triclinic Hg3AsPCl2 in P1 by HSE06+D3 -> energy of mixing from Hg3As2Cl2 and Hg3P2Cl2 in the P-1 structure 4.535 meV/atom
triclinic Hg6AsP3Cl4 in P1 by PET-OMat-S (machine-learned potential) (remark: doubtful: it includes the strain energy of another functional's geometry) -> energy of mixing from Hg3As2Cl2 and Hg3P2Cl2 in the P-1 structure 2.242 meV/atom